Computed values

Nb3Mo3NiAl (Pmm2)
functional: PBEsol
bulk modulus B: 214 GPa

CsKIn2Cl6 (R3)
functional: PBEsol
bulk modulus B: 19 GPa

K2BaSrI6 (R3)
functional: PET-MAD-S 1.6 (machine-learned potential)
bulk modulus B: 13 GPa

orthorhombic InN4Sc2Y (Pmm2)
functional: SevenNet-0 (machine-learned potential)
bulk modulus B: 178 GPa

tetragonal CoNiSn4 (P4/mmm)
functional: SevenNet-0 (machine-learned potential)
bulk modulus B: 86 GPa

Rh2PtInB (P4/mmm)
functional: MACE-MPA-0 (machine-learned potential)
bulk modulus B: 193 GPa

cubic HfV4W (F-43m)
functional: PET-OMat-S (machine-learned potential)
bulk modulus B: 173 GPa

tetragonal GeS4Si (I-4)
functional: PET-OMAD-S (machine-learned potential)
bulk modulus B: 27 GPa

Li2PbSe3 (Imm2)
functional: B3LYP
bulk modulus B: 24 GPa

K3ScNb2O8 (P-3m1)
functional: PBEsol
bulk modulus B: 47 GPa

Hf4Si3Ge (Pm)
functional: PET-MAD-S 1.6 (machine-learned potential)
bulk modulus B: 138 GPa

orthorhombic HfO6Pb2Ti (Imm2)
functional: HISS+SOC
bulk modulus B: 130 GPa

tetragonal Be4CdS4Se (I-4m2)
functional: PBEsol
bulk modulus B: 85 GPa

tetragonal Ag2GeMgS4 (P-42m)
functional: PBEsol
bulk modulus B: 66 GPa

Ti5Cu (P4/mmm)
functional: MACE-MPA-0 (machine-learned potential)
bulk modulus B: 127 GPa

trigonal NVZr (P3m1)
functional: PBEsol
bulk modulus B: 198 GPa

triclinic AsMg2P7 (P1)
functional: PBEsol
bulk modulus B: 60 GPa

trigonal Al2As6BGa3 (P3m1)
functional: GFN1-xTB (tight binding)
bulk modulus B: 71 GPa

cubic AgCaSb (F-43m)
functional: vdW-DF-cx
bulk modulus B: 59 GPa

rhombohedral IrRbS2 (R-3m)
functional: PBEsol
bulk modulus B: 78 GPa

trigonal HfPt3S8 (P-3m1)
functional: rVV10
bulk modulus B: 50 GPa

tetragonal LiSc8ZnZr2 (I4/mmm)
functional: MACE-MPA-0 (machine-learned potential)
bulk modulus B: 50 GPa

W2MoSi6 (C222)
functional: PET-OMAD-S (machine-learned potential)
bulk modulus B: 211 GPa

B1 hafnium(IV) carbide
functional: r2SCAN
bulk modulus B: 253 GPa
experimental value: bulk modulus = 241 GPa (298 K)